Calculated properties

Compound  Space group  System  Theory  Remark  Result
clean amorphous InGaZnO₄ surface  -  N atom (bonded to N, and to Zn of the surface) of intact adsorbed N2O, coverage 0.86 per nm²  r2SCAN+rVV10  one small patch, and a learned potential made the glass  bond length N-N 1.13 Å; bond length N-Zn (to the surface) 2.17 Å; height above the adsorbate-free surface's top heavy atom 0.3 Å
bare NiAl(110)  -  N atom (bonded to N, and to Al and 2 Ni of the surface) of intact adsorbed N2O, coverage 1.08 per nm²  r2SCAN+rVV10  at best metastable, as a reacted form is lower  bond length N-N 1.29 Å; bond length N-Al (to the surface) 1.89 Å; shortest bond length N-Ni (to the surface) 1.92 Å; longest bond length N-Ni (to the surface) 2.11 Å; height above the adsorbate-free surface's top heavy atom 1.0 Å
Ir(111)-(2×2)-O (θ = 1/4, fcc sites)  -  N atom (bonded to N, and to Ir of the surface) of intact adsorbed N2O, coverage 0.98 per nm²  r2SCAN+rVV10  at best metastable, as a reacted form is lower  bond length N-N 1.13 Å; bond length N-Ir (to the surface) 2.00 Å; height above the adsorbate-free surface's top heavy atom 0.8 Å
BN  F-43m  interstitial N, charge -1, D2d symmetry  RPBE at r2SCAN's lattice  -  bond length N-N (at the defect) 1.314 Å
bare CoSi2(111), ending in a Si-Co-Si trilayer  -  N atom (bonded to N, and to Si and Co of the surface) of intact adsorbed N2O, coverage 0.91 per nm²  r2SCAN+rVV10  at best metastable, as a reacted form is lower  bond length N-N 1.25 Å; bond length N-Si (to the surface) 1.81 Å; bond length N-Co (to the surface) 1.88 Å; height above the adsorbate-free surface's top heavy atom 1.0 Å
amorphous SiO₂ bearing 4.1 silicon-bound CH₃ groups per square nanometer  -  N atom (in a molecule with no bond to the surface; bonded to N and C) of intact adsorbed benzotriazole, coverage 0.69 per nm²  r2SCAN+rVV10  one small patch, and a learned potential made the glass  bond length N-N 1.29 Å; bond length N-C 1.38 Å; height above the adsorbate-free surface's top heavy atom -0.5 Å
clean monoclinic HfO₂(-111) surface  -  N atom (bonded to N) of intact adsorbed N2O, coverage 0.76 per nm²  r2SCAN+rVV10  -  bond length N-N 1.12 Å; height above the adsorbate-free surface's top heavy atom 2.5 Å
clean (10-10) surface of AlN  -  N atom (bonded to N) of intact adsorbed N2, coverage 1.08 per nm²  r2SCAN+rVV10  -  bond length N-N 1.09 Å; height above the adsorbate-free surface's top heavy atom 2.9 Å
bare (010) surface of NiSi (space group Pnma, b < a and b < c)  -  N atom (in N2; bonded to N, and to Ni of the surface) of reacted N2O (split into N2 (on Ni) and O (on Si)), coverage 0.89 per nm²  r2SCAN+rVV10  the thin slab distorts; the surface is metastable, as it has a lower form; other products may be lower  bond length N-N 1.10 Å; bond length N-Ni (to the surface) 1.85 Å; height above the adsorbate-free surface's top heavy atom 2.2 Å
orthorhombic Si₂N₂O  Cmc2₁  N-N pair (N_O–N_O), charge +2, C1 but nearly Cs symmetry  RPBE at r2SCAN's lattice  -  bond length N-N (at the defect) 1.281 Å
beta-Si3N4  P63/m  interstitial N, charge 0, C1 but nearly Cs symmetry  HSE06 at r2SCAN's lattice  -  bond length N-N (at the defect) 1.306 Å
wurtzite GaN  P63mc  Ge on Ga's site next to interstitial N, charge 0, Cs symmetry  r2SCAN  -  bond length N-N (at the defect) 1.432 Å; net spin moment 0 μB
bare Ru(0001)  -  N atom (bonded to N, and to Ru of the surface) of intact adsorbed N2, coverage 0.99 per nm²  r2SCAN+rVV10  -  bond length N-N 1.11 Å; bond length N-Ru (to the surface) 1.97 Å; height above the adsorbate-free surface's top heavy atom 2.1 Å
hydroxylated monoclinic ZrO₂ (-111) facet with 4.5 μ-OH groups per nm²  -  N atom (in C6H4N3; bonded to N and C, and to Zr of the surface) of reacted benzotriazole (split into C6H4N3 (on Zr) and H (on O)), coverage 0.75 per nm²  r2SCAN+rVV10  other products may be lower  bond length N-N 1.34 Å; bond length N-C 1.35 Å; bond length N-Zr (to the surface) 2.38 Å; height above the adsorbate-free surface's top heavy atom 0.7 Å
bare TiN(100)  -  N atom (in N2; bonded to N, and to Ti of the surface) of reacted N2O (split into N2 (on Ti) and O (on Ti)), coverage 0.86 per nm²  r2SCAN+rVV10  other products may be lower  bond length N-N 1.10 Å; bond length N-Ti (to the surface) 2.21 Å; height above the adsorbate-free surface's top heavy atom 2.1 Å
clean α-Al₂O₃(0001)  -  N atom (bonded to N) of intact adsorbed N2O, coverage 0.73 per nm²  r2SCAN+rVV10  -  bond length N-N 1.11 Å; height above the adsorbate-free surface's top heavy atom 2.8 Å